Calculated properties

With DFT (PBEsol), we obtain for monoclinic YInO3 in Cm a bulk modulus of 143 GPa.

With HSE06 hybrid DFT, we obtain for trigonal In5GaP5As in P3m1 (ε_biax = +2% in the (11-20) plane) a calculated band gap of 0.65 eV.

Calculations on triclinic Ba4Si2SeS7 in P1 with rev-vdW-DF2 (remark: doubtful) yield a hole mass (harmonic mean over directions) of 0.782 m_e.

Calculations on trigonal BaMgSbH in P3m1 with WC yield a volume of 24.5 Å³/atom.

With DFT (PBEsol), we obtain for monoclinic Ga2Te3 in Cm a lattice constant a of 7.249 Å, a lattice constant b of 12.44 Å, a lattice constant c of 4.141 Å, a density of 5.657 g/cm³, a mean distance to the nearest neighbour of 2.597 Å and a mean distance from Ga to its 4 nearest neighbours of 2.640 Å. Experiment gives Ga2Te3 (α, F-43m) a density of 5.57 g/cm³ (300 K).

Calculations on orthorhombic MgSc2In in Pmmm with HSE12s yield a calculated band gap of 0.00 eV.

Calculations on MnP-type WP (ε_biax = -1% in the (010) plane) with DFT (PBEsol) yield a density of states within about 0.2 eV of the Fermi level of 0.383 states/eV per atom, an energy relative to the unstrained cell of 4.583 meV/atom and a mean in-plane stress, positive in tension of -5.233 GPa.

Calculations on cubic BaSnF6 in Fm-3m (biaxially strained by +1.6% in the (001) plane, cell otherwise fixed) with HSE06 hybrid DFT yield a lowest optical phonon at the zone centre (negative if imaginary) of 42.53 cm⁻¹.

With PET-OMAD-S (machine-learned potential), we obtain for monoclinic InBiO4 in P2/c (ε_biax = +3% in the (001) plane) (remark: without LO-TO splitting) a top optical phonon of 608 cm-1.

Calculations on monoclinic K2Tl3InCl6 in C2 (in the K2Tl3InBr6 lattice) with HSE06 hybrid DFT yield a calculated smallest direct gap of 3.806 eV.

Calculations on tetragonal BeZnS2 in P-4m2 (3 GPa) with PBEsol+D3(BJ) yield a calculated smallest direct gap of 2.964 eV.

With r2SCAN meta-GGA, we obtain for tetragonal Mo2IrRh in P4/mmm (biaxially strained by +2.4% in the (001) plane, cell otherwise fixed) (remark: doubtful: differences from other cells or methods may come from unequal k-meshes, smearings or other settings) a lowest optical phonon at the zone centre (negative if imaginary) of 100.3 cm⁻¹.

Calculations on rhombohedral Pb7S5Se2 in R-3m with rMS-RPBEl yield a volume of 27.8 Å³/atom.

With r2SCAN meta-GGA, we obtain for MgBeZn2Te4 in R3m (remark: without LO-TO splitting) a top optical phonon of 466 cm-1.

With MACE-MPA-0 (machine-learned potential), we obtain for MoTiSiC3 in P3m1 (remark: doubtful: the cell is unstable against strain in DFT) a shear modulus (Hill average) of 53.15 GPa, a Young's modulus (Hill average) of 143.2 GPa, an elastic constant C11 of 258.4 GPa, an elastic constant C12 of 117.3 GPa, an elastic constant C13 of 91.32 GPa and an elastic constant C33 of 285.2 GPa.

With DFT (PBEsol), we obtain for tetragonal Hf3MoRu2 in P4/mmm a shear modulus (Hill average) of 87.24 GPa, a Young's modulus (Hill average) of 228.3 GPa, an elastic constant C11 of 326.0 GPa, an elastic constant C12 of 147.8 GPa, an elastic constant C13 of 123.6 GPa and an elastic constant C33 of 344.8 GPa.

With SevenNet-l3i5+D3(BJ) (machine-learned potential), we obtain for rhombohedral Ca2LaTaO6 in R-3 an elastic constant C44 of 54.36 GPa, a Poisson's ratio (Hill average) of 0.299, a longitudinal speed of sound in a polycrystal of 5.944 km/s, a transverse speed of sound in a polycrystal of 3.183 km/s and an elastic Debye temperature of 434.3 K.

With AM05, we obtain for orthorhombic In2Au4SbBi in Fmmm (remark: doubtful: it includes the strain energy of another functional's geometry) an energy of formation of -0.06 eV/atom.

Calculations on trigonal Ta4W5 in P-3m1 with DFT (PBEsol) yield a phonon-limited resistivity at 300 K of 5.1 μΩ cm.

Calculations on tetragonal LuRuIrGa2 in I-4m2 with r2SCAN+SOC yield a volume of 17.4 Å³/atom.

Calculations on L12 TiPd3 (biaxially strained by +1.5% in the (111) plane, cell otherwise fixed) with r2SCAN meta-GGA (remark: doubtful: the average over energy may be far from the value at the Fermi level itself, and can even change the other way) yield a density of states within about 0.2 eV of the Fermi level of 0.558 states/eV per atom.

With DFT (PBEsol), we obtain for triclinic MgTl2SeSTe2 in P1 a volume of 31.2 Å³/atom.

Calculations on hexagonal TaPdS2 in P-6m2 with DFT (PBEsol) yield a resistivity times mean free path, ρλ (mean over directions) of 17.63 10⁻¹⁶ Ω m², a resistivity times mean free path, ρλ (in the basal plane) of 16.94 10⁻¹⁶ Ω m², a resistivity times mean free path, ρλ (along c) of 19.20 10⁻¹⁶ Ω m², a Poisson's ratio (Hill average) of 0.324, a longitudinal speed of sound in a polycrystal of 4.816 km/s and a transverse speed of sound in a polycrystal of 2.460 km/s.

Calculations on orthorhombic Cs2KRbAu4Se4 in Imm2 (-2% uniaxial strain parallel to [100]) with r2SCAN meta-GGA yield a lattice constant a of 6.854 Å, a lattice constant b of 13.75 Å, a lattice constant c of 8.631 Å, a density of 6.101 g/cm³, a mean distance to the nearest neighbour of 2.783 Å and a shortest distance from Se to its first shell of neighbours of 2.433 Å.

Calculations on monoclinic SrCaO4 in C2 with r2SCAN+D3(BJ)-ATM yield a lowest optical phonon at the zone centre (negative if imaginary) of 133.3 cm⁻¹, a mean electronic relative permittivity of 3.150 and a long-wavelength refractive index (mean over directions) of 1.775.

Calculations on orthorhombic GaAl2BP4 in Pmm2 with SOGGA11-X yield a calculated smallest direct gap of 3.554 eV.

With DFT-LDA, we obtain for CF4 phase II a lowest optical phonon at the zone centre (negative if imaginary) of 43.89 cm⁻¹.

With HSE06+D3(BJ), we obtain for orthorhombic SbN2F5 in Immm a lowest optical phonon at the zone centre (negative if imaginary) of 41.90 cm⁻¹.

With HSE06 hybrid DFT, we obtain for tetragonal AlB2P2As in I-4m2 (biaxially strained by +2% in the (001) plane, cell otherwise fixed) a calculated smallest direct gap of 1.494 eV.

With DFT-LDA, we obtain for cubic LiYC in F-43m a hole mass (harmonic mean over directions) of 0.933 m_e.

With HSEsol, we obtain for tetragonal CdZnSnSe4 in I-4 (ε_biax = +2% in the (001) plane) a calculated band gap of 1.64 eV.

With r2SCAN+D3(BJ)-ATM, we obtain for In3AlP4 in I-42m (-2.4% biaxial strain in the (100) plane, other dimensions held) a mean electronic relative permittivity of 8.693 and a long-wavelength refractive index (mean over directions) of 2.948.